{"compound": "C14 HfAl2", "space_group": "P63/mmc", "method": "HSE06 + SOC", "intrinsic thermopower at 600 K [uV/K]": -2, "intrinsic thermopower at 900 K [uV/K]": -2}
{"compound": "YAg3Te3", "space_group": "R-3", "method": "r2SCAN + SOC", "Seebeck coefficient along c at zero doping and T = 600 K [uV/K]": -166}
{"compound": "RbSb2Se4", "space_group": "P-1, triclinic", "method": "HSE06 + SOC", "intrinsic thermopower at 900 K [uV/K]": -111}
{"compound": "covellite CuS", "method": "HSE06 + SOC", "Seebeck coefficient along c at zero doping and T = 600 K [uV/K]": 9}
{"compound": "Bi3InTe6", "space_group": "R3m", "method": "r2SCAN + SOC", "remark": "The undoped crystal's own electrons and holes change the coefficient by 10 μV/K or more up to 10¹⁹ per cm³ at 300 K, up to 10²⁰ at 600 K and up to 10²⁰ at 900 K, and the second set's often at heavier doping and lower temperature too. Those values, of which some even have their sign reversed, hang on the gap, and on giving electrons and holes the same relaxation time. r2SCAN usually makes a gap too narrow. HSE06 gives these bands a gap of 0.03 eV", "intrinsic thermopower at 900 K [uV/K]": -76}
{"compound": "BiAsSe3", "space_group": "P21/m, monoclinic", "method": "r2SCAN + SOC", "remark": "The undoped crystal's own electrons and holes change the coefficient by 10 μV/K or more up to 10¹⁸ per cm³ at 300 K, up to 10¹⁹ at 600 K and up to 10²⁰ at 900 K, and the second set's often at heavier doping and lower temperature too. Those values hang on the gap, and on giving electrons and holes the same relaxation time. r2SCAN usually makes a gap too narrow. HSE06 gives these bands a gap of 0.30 eV", "intrinsic thermopower at 900 K [uV/K]": 30}
{"compound": "BaPd2S4", "space_group": "P21/m, monoclinic", "method": "HSE06 + SOC", "intrinsic thermopower at 900 K [uV/K]": -485}
{"compound": "AgNbTeO6", "space_group": "P-31c, trigonal", "method": "HSE06 + SOC", "intrinsic thermopower at 900 K [uV/K]": -761}
{"compound": "ReGaSi", "space_group": "P4/nmm, tetragonal", "method": "r2SCAN + SOC", "remark": "The undoped crystal's own electrons and holes change the coefficient by 10 μV/K or more up to 10¹⁸ per cm³ at 300 K, up to 10¹⁹ at 600 K and up to 10²⁰ at 900 K, and the second set's often at heavier doping and lower temperature too. Those values hang on the gap, and on giving electrons and holes the same relaxation time. HSE06 gives these bands a gap of 0.63 eV", "intrinsic thermopower at 900 K [uV/K]": 5}
{"compound": "Ba2CdAs2", "space_group": "Cmc21, orthorhombic", "method": "r2SCAN + SOC", "remark": "The undoped crystal's own electrons and holes change the coefficient by 10 μV/K or more up to 10¹⁸ per cm³ at 900 K, and the second set's often at heavier doping and lower temperature too. Those values hang on the gap, and on giving electrons and holes the same relaxation time. r2SCAN usually makes a gap too narrow. HSE06 gives these bands a gap of 1.03 eV", "undoped thermopower at 600 K with ∇T along a [uV/K]": -9}
{"compound": "Ca2Ga2Se2S3", "space_group": "P-3m1", "method": "r2SCAN + SOC", "undoped thermopower at 600 K with ∇T along a [uV/K]": -849, "Seebeck coefficient along c at zero doping and T = 600 K [uV/K]": -1096}
{"compound": "Cu3VTe3S", "space_group": "R3m, rhombohedral", "method": "HSE06 + SOC", "undoped thermopower at 600 K with ∇T along a [uV/K]": 422, "undoped thermopower at 900 K with ∇T along a [uV/K]": 306, "Seebeck coefficient along c at zero doping and T = 600 K [uV/K]": 703, "Seebeck coefficient along c at zero doping and T = 900 K [uV/K]": 511}
{"compound": "AsTe", "space_group": "P-3m1, trigonal", "method": "r2SCAN + SOC", "remark": "The undoped crystal's own electrons and holes change the coefficient by 10 μV/K or more up to 10¹⁹ per cm³ at 300 K, up to 10²⁰ at 600 K and up to 10²⁰ at 900 K, and the second set's often at heavier doping and lower temperature too. Those values, of which some even have their sign reversed, hang on the overlap, and on giving electrons and holes the same relaxation time. r2SCAN can close a real gap", "intrinsic thermopower at 600 K [uV/K]": -24, "intrinsic thermopower at 900 K [uV/K]": -39}
{"compound": "Bi3SbTe6", "space_group": "R-3m, rhombohedral", "method": "r2SCAN + SOC", "remark": "The undoped crystal's own electrons and holes change the coefficient by 10 μV/K or more up to 10¹⁹ per cm³ at 300 K, up to 10²⁰ at 600 K and up to 10²⁰ at 900 K, and the second set's often at heavier doping and lower temperature too. Those values hang on the gap, and on giving electrons and holes the same relaxation time. r2SCAN usually makes a gap too narrow. HSE06 gives these bands a gap of 0.12 eV", "undoped thermopower at 900 K with ∇T along a [uV/K]": -9}
{"compound": "SnNS", "space_group": "P21/c, monoclinic", "method": "HSE06 + SOC", "intrinsic thermopower at 900 K [uV/K]": -21}
{"compound": "Ge4SeS3", "space_group": "Pm, monoclinic", "method": "r2SCAN + SOC", "remark": "The undoped crystal's own electrons and holes change the coefficient by 10 μV/K or more up to 10¹⁹ per cm³ at 900 K, and the second set's often at heavier doping and lower temperature too. Those values hang on the gap, and on giving electrons and holes the same relaxation time. r2SCAN usually makes a gap too narrow. HSE06 gives these bands a gap of 1.05 eV", "600 K undoped thermopower along the axis of third-highest σ [uV/K]": 13}